Simulation summary

crystal  symmetry  functional  atomic volume [A^3/atom]
CaCoGe3  #65  r2SCAN meta-GGA  18.4
Ba6Sb2PSe  #14  r2SCAN+rVV10  42.3
TiTaMnRu  #216  r2SCAN meta-GGA  14.4
Pb2OBrF  #67  r2SCAN meta-GGA  22.1
TaNb2Ru  P4/mmm  r2SCAN meta-GGA  16.7
Ag3SnTe4  Pmn21  r2SCAN+rVV10  32.1
Ca3Pd2Sn3  #12  r2SCAN meta-GGA  25.0
La3Pt3Sb4  #220  r2SCAN+rVV10  25.0